Within rev-vdW-DF2, CF3CO adsorbed on Ir(211) is found to have a minimum adsorbate–surface O–Ir distance of 2.10 Å, a minimum adsorbate–surface C–Ir distance of 1.94 Å, an O-C bond length of the adsorbed species of 1.28 Å, an adsorbate C–C bond length of 1.54 Å and a largest C-F bond length inside the adsorbate of 1.35 Å.